Simulation summary

Calculations on NbIrSn (space group Pnma) with r²SCAN yield a volume of 18.7 Å³/atom. Calculations on MgPoO3 (space group R-3) with r²SCAN yield a formation energy of -1.75 eV/atom. With PBE, we obtain for the W Σ5(210) grain boundary co-doped with Be and C a boundary energy of -1.20 J/m², an embrittling potency of -0.397 eV per solute and a boundary expansion of 0.801 Å. With r²SCAN, we obtain for In impurity in strained Si(001) under Cl (ε = −1%, Δμ_Cl = −0.56 eV) a surface energy of 0.990 J/m², a clearing potential of -0.983 eV and a distance to a phase boundary of 0.42 eV. With r²SCAN, we obtain for Al3BPN3 (space group P3m1) a bulk modulus of 192 GPa. With r²SCAN, we obtain for calcium magnesium vanadium oxide (Ca3MgV2O9) (space group P-3c1) a volume of 11.0 Å³/atom. With ΔSCF with PBEsol, we obtain for {Ca8Lu3Y1}[Hf8](Al12)O48:Ce phosphor an emission energy of 2.844 eV. Experiment gives Mg0.5Zn0.5O (alloy) a band gap of 4.5 eV (film). With DD-r2SCANH with spin-orbit coupling, we obtain for MgZnO2 (space group I41/amd) a computed band gap of 5.14 eV. With r²SCAN, we obtain for thallium beryllium chloride (Tl2BeCl4) (space group Pnma) an electronic permittivity by r2SCAN of 3.57. Calculations on CuLi3SiS4 (space group Pnma) with r²SCAN yield a density of 2.54 g/cm³, an energy above competing phases of 26 meV/atom and a cohesive energy of 3.89 eV/atom. Calculations on a (001) slab of lanthanum scandium silicide (LaScSi) (space group P4/nmm) with PBE yield a work function of 2.42 eV. Calculations on magnesium cobalt phosphide (MgCo2P2) (space group I4/mmm) with r²SCAN yield a density of 5.34 g/cm³, an energy above competing phases of 24 meV/atom, a cohesive energy of 4.17 eV/atom and a states at Fermi level of 0.33 per eV per atom. Calculations on Ge impurity in strained Si(001) under H (ε = −1.5%, Δμ_H = −0.45 eV) with LDA yield a surface energy of 0.767 J/m², a clearing potential of -1.04 eV, a mean surface stress of 0.716 N/m, a distance to a phase boundary of 0.26 eV and a segregation energy of -0.0283 eV. Calculations on SiO2: α-quartz with 2 O removed, structure a9a4ad with r²SCAN yield an energy from the start of -0.19 eV. With r2SCAN+rVV10, we obtain for SnSiS3 (space group Pna21) a volume of 24.7 Å³/atom. Calculations on zirconium niobium cobalt arsenide (ZrNbCo2As2) (space group P21/m) with r²SCAN yield a density of 8.64 g/cm³, a cohesive energy of 5.23 eV/atom and a states at Fermi level of 0.322 per eV per atom.